First-principles data

- LiAuO in Fddd: PBEsol hole mass (harmonic mean over directions) 0.329 m_e
- Cd4CoO5 in C2/m: r²SCAN net magnetic moment 0.00 μB/atom